Computed values

hafnium zirconate (P-4m2) by DFT (PBE) -> calculated electronic band gap 4.38 eV
In2AlP2As (Imm2) by PBEsol+D3 -> volume 24.0 A^3/atom
Ca2RuNbO6 (I4/m) by MACE-MPA-0 (machine-learned potential) -> volume 12.3 A^3/atom
LiBa6Sc (P-6m2) by PET-MAD-S 1.6 (machine-learned potential) -> volume 50.4 A^3/atom
In2Al2N3P (Pm) by DFT (PBEsol) -> E_f -0.36 eV atom⁻¹
HfCr2N3 (I4/mmm), in the HfTi2N3 lattice by DFT (PBEsol) -> average nearest-neighbor distance 2.066 Å, mean bond length between the Cr site and its 6 nearest neighbours 2.151 Å
palmierite-type Ba3Nb2O8, +5.4% shear, axes [0001] and [1-100] by PET-OMAD-S (machine-learned potential) -> total energy per atom referenced to zero strain 3.058 meV atom⁻¹, τ 1.099 GPa
GaBAs2 (P3m1), in the GaBP2 lattice by DFT (PBEsol) -> DOS near EF (about ±0.2 eV) 0.101 states/eV per atom, Hill shear modulus 49.28 GPa, Hill Young's modulus EH 133.8 GPa, c11 219.0 GPa, c12 127.9 GPa, c13 92.35 GPa
Co3Cu4 (R-3m), (0001) plane strained biaxially by +3% by DFT (PBEsol) -> magnetic moment 0.67 Bohr magnetons per atom
Zn2Ta2O7 (Fd-3m) by DFT (PBEsol) -> E_f -2.20 eV atom⁻¹
PtNi3Ge4 (P4/mmm) by RPBE -> volume 14.4 A^3/atom
TaW2Mo2C5 (P3m1), ordered P3m1 structure with 20% unlike-atom pairs by r2SCAN meta-GGA -> DOS near EF (about ±0.4 eV) 0.275 states/eV per atom
hafnium(IV) oxide (C2/m), +1.6% biaxial strain parallel to (100), zero out-of-plane strain by vdW-DF2 -> total energy per atom referenced to zero strain 8.512 meV atom⁻¹, mean in-plane stress (negative in compression) 5.358 GPa
In3GaO6 (R3) by HSE06@PBE -> calculated minimum direct energy gap 2.753 eV
In4PbSiP4 (Amm2) by PET-OMAD-S (machine-learned potential) -> E_f 0.10 eV atom⁻¹
In4AlPAs4 (Cm), -3% biaxial strain in the (010) plane by HSE06@PBE -> calculated electronic band gap 0.90 eV
SnGe9 (R3m) by DFT-LDA -> E_f 0.03 eV atom⁻¹
Mg6ZnSe7 (R-3m) by DFT (PBEsol) -> calculated electronic band gap 0.94 eV
Cs6OCl4 (R-3c), +2% biaxial strain parallel to (0001), zero out-of-plane strain by PET-OMat-S+D3(BJ) (machine-learned potential) -> total energy per atom referenced to zero strain 2.653 meV atom⁻¹, mean in-plane stress (negative in compression) 0.513 GPa
Ba2ZrTiO6 (P4/mmm) by GW (G0W0@PBE) -> calculated minimum direct energy gap 3.775 eV
ScGa2AlO6 (Cm), +1.5% biaxial strain in the (100) plane, other dimensions held by LAK -> effective mass of electrons 0.37 m₀
Cd2SbI (P-6m2), at p = 0.5 GPa by PBEsol+SOC -> D(EF) 0.370 states/eV per atom, mean Fermi velocity ⟨vF⟩ 6.107 10⁵ m/s
cupric telluride, 2D sheet, +0.5% equibiaxial in-plane strain by PET-OMAD-S (machine-learned potential) (remark: without LO-TO splitting) -> highest phonon wavenumber at q = 0 (without LO–TO splitting) 205 1/cm
Ag2PdAl (P3m1), at p = 2.5 GPa by r2SCAN meta-GGA -> DOS near EF (about ±0.2 eV) 0.301 states/eV per atom